Task: estimate the r2SCAN meta-GGA result for Sn2NbTe3SSe2 (space group Cm) (remark: doubtful: it includes the strain energy of another functional's geometry).
Answer: mixing energy relative to NbSn2S4Se2 and NbSn2Te4Se2 in the C2/m structure -20.68 meV atom⁻¹